r2SCAN predicts that vacancy-compensated Mg-doped zinc-blende AlN (6.25% of cation sites substituted, 2.08% of N sites vacant) (stress-free, one quasi-random Al45Mg3N47 cell) (remark: not checked against measurements) has a lattice constant a of 4.398 Å.
r2SCAN+rVV10 predicts that rutile TiO2 with 2 Al for Ti and 1 Mo for Ti in 16 formula units (lowest arrangement found, stress-free, space group Cm, the ideal rutile cell's axes a ≤ b) (remark: not checked against measurements) has an a of 4.572 Å, a b-axis lattice constant of 4.572 Å, a lattice parameter c of 2.936 Å, a cell volume per formula unit of 30.69 Å^3 and a maximum absolute deviation of the lattice angles α, β, γ from 90° of 0.4 degrees.
r2SCAN+rVV10 gives ZnO in the NaCl (B1) structure with 2.08% cerium on the metal sites and compensating metal vacancies on 2.08% of them (stress-free, one quasi-random Zn46CeO48 cell) (remark: not checked against measurements) a lattice constant a of 4.271 Å.
r2SCAN+rVV10 predicts that CaTiO3 perovskite, 1 Ca replaced by K and 1 Ti replaced by Nb, 8 formula units (one quasi-random cell, stress-free, space group P1, pseudocubic axes a ≤ b ≤ c) (remark: not checked against measurements) has an a of 3.830 Å, a b-axis lattice constant of 3.831 Å, a lattice parameter c of 3.845 Å and a cell volume per formula unit of 56.41 Å^3.
r2SCAN+rVV10 predicts that layered hexagonal (held flat) AlN with Zn on 16.7% of the cation sites and Zr on 16.7% of the cation sites (clamped to the wurtzite phase's (0001) plane at 0% biaxial strain, one quasi-random Al32Zn8Zr8N48 cell) (remark: not checked against measurements) has a lattice constant a of 3.221 Å and a lattice constant c of 4.643 Å.
LDA predicts that rutile-structured TiO2 with 1 strontium substituted for titanium and 1 missing oxygen atom per 12 formula units (lowest arrangement found, stress-free, space group P1, the ideal rutile cell's axes a ≤ b) (remark: not checked against measurements; the rutile cell is probably only metastable; the rutile cell is partly reconstructed; the rutile cell can't hold a distortion that may lower it) has an a of 4.521 Å, a b-axis lattice constant of 4.653 Å, a lattice parameter c of 2.958 Å, a cell volume per formula unit of 31.09 Å^3 and a maximum absolute deviation of the lattice angles α, β, γ from 90° of 1.5 degrees.
r2SCAN gives Mg/Zr co-substituted Al0.75Sc0.25N in the layered hexagonal phase, kept flat, with cation-site fractions of 2.08% and 2.08%, respectively (stress-free, one quasi-random Al34Sc12ZrMgN48 cell) (remark: not checked against measurements) a lattice constant a of 3.411 Å and a lattice constant c of 4.284 Å.
PBEsol predicts that wurtzite GaN with Mg on 16.7% of the cation sites and Sn on 16.7% of the cation sites (stress-free, one quasi-random Ga32Mg8Sn8N48 cell) (remark: not checked against measurements) has a lattice constant a of 3.265 Å and a lattice constant c of 5.284 Å.
r2SCAN gives ZrO2:Sn (Pca2₁, Sn on 6.25% of cation sites) ((111) film at +2% biaxial strain, one quasi-random Zr30Sn2O64 cell) (remark: not checked against measurements) a lattice constant a of 5.361 Å, a b lattice parameter of 5.103 Å and a lattice constant c of 5.126 Å.
r2SCAN+rVV10 gives layered hexagonal (held flat) AlN with Ca on 8.33% of the cation sites and Hf on 8.33% of the cation sites (clamped to the wurtzite phase's (0001) plane at 0% biaxial strain, one quasi-random Al40Ca4Hf4N48 cell) (remark: not checked against measurements) a lattice constant a of 3.203 Å and a lattice constant c of 4.541 Å.
PBEsol gives zinc blende Al0.75Sc0.25N with compensating vacancies on 2.08% of the cation sites and compensating vacancies on 2.08% of the N sites (stress-free, one quasi-random Al35Sc12N47 cell) a lattice constant a of 4.496 Å.
r2SCAN+rVV10 gives ZnO in the flat-layer P6_3/mmc-type hexagonal structure (planarity imposed), cation sites 12.5% occupied by Sc and 6.25% vacant for charge neutrality (stress-free, one quasi-random Zn39Sc6O48 cell) a lattice constant a of 3.426 Å and a lattice constant c of 4.485 Å.
PBEsol gives anatase-structured TiO2–ZrO2 ordered as a (001) superlattice (5 and 1 cation planes in turn, stress-free, space group C2, the ideal anatase cell's axes a ≤ b) (remark: not checked against measurements) an a of 3.810 Å, a b-axis lattice constant of 3.810 Å, a lattice parameter c of 9.742 Å, a cell volume per formula unit of 35.35 Å^3 and a maximum absolute deviation of the lattice angles α, β, γ from 90° of 0.1 degrees.
LDA predicts that cubic rocksalt (B1) AlN with calcium and tin substituting 4.17% and 4.17% of the cations, respectively (stress-free, one quasi-random Al44Ca2Sn2N48 cell) (remark: not checked against measurements) has a lattice constant a of 4.078 Å.
r2SCAN predicts that LaCu2Si2 (I4/mmm, tetragonal) has an a of 4.1509 Å and a lattice parameter c of 9.8859 Å. Experimentally, it has a = 4.152, c = 9.932 Å (ThCr2Si2 type, powder, 300 K, X-ray diffraction).
r2SCAN+rVV10 gives polar Pca2₁ ZrO2 with cation-site Sc and anion-site H fractions of 6.25% and 3.12% respectively (stress-free, one quasi-random Zr30Sc2O62H2 cell) (remark: not checked against measurements) a lattice constant a of 5.259 Å, a b lattice parameter of 5.056 Å and a lattice constant c of 5.085 Å.
PBEsol predicts that zincblende ZnO with 12.5% La and 6.25% charge-compensating vacancies on the cation sublattice (stress-free, one quasi-random Zn39La6O48 cell) (remark: not checked against measurements) has a lattice constant a of 4.603 Å.
PBEsol gives polar orthorhombic (Pca21) HfO2 with Sc on 6.25% of the cation sites and P on 6.25% of the cation sites (stress-free, one quasi-random Hf28Sc2P2O64 cell) (remark: not checked against measurements) a lattice constant a of 5.264 Å, a b lattice parameter of 4.999 Å and a lattice constant c of 5.039 Å.
LDA gives Ca-alloyed SrTiO3 perovskite with 4 Ca on the Sr sublattice per 8 formula units (one quasi-random cell, (111) film at -2% biaxial strain, space group P1, pseudocubic axes a ≤ b ≤ c) (remark: not checked against measurements) an a of 3.781 Å, a b-axis lattice constant of 3.785 Å, a lattice parameter c of 3.793 Å and a cell volume per formula unit of 54.25 Å^3.
r2SCAN predicts that cubic zinc-blende AlN with 37.5% of the cations substituted by Mg and 12.5% by W (stress-free, one quasi-random Al24Mg18W6N48 cell) (remark: not checked against measurements) has a lattice constant a of 4.549 Å.
r2SCAN+rVV10 gives rock salt AlN with Li on 8.33% of the cation sites and Ti on 16.7% of the cation sites (stress-free, one quasi-random Al36Ti8Li4N48 cell) (remark: not checked against measurements) a lattice constant a of 4.086 Å.
r2SCAN+rVV10 predicts that layered hexagonal (held flat) GaN with Mg on 12.5% of the cation sites and W on 4.17% of the cation sites (stress-free, one quasi-random Ga40Mg6W2N48 cell) (remark: not checked against measurements) has a lattice constant a of 3.342 Å and a lattice constant c of 4.641 Å.
r2SCAN predicts that cubic zinc-blende AlN with 16.7% of the cations substituted by Ca and 16.7% by Sn (stress-free, one quasi-random Al32Ca8Sn8N48 cell) (remark: not checked against measurements) has a lattice constant a of 4.603 Å.
r2SCAN predicts that Ca/Ti co-substituted AlN in the layered hexagonal phase, kept flat, with cation-site fractions of 16.7% and 16.7%, respectively (clamped to the wurtzite phase's (0001) plane at -3% biaxial strain, one quasi-random Al32Ca8Ti8N48 cell) (remark: not checked against measurements) has a lattice constant a of 3.157 Å and a lattice constant c of 5.560 Å.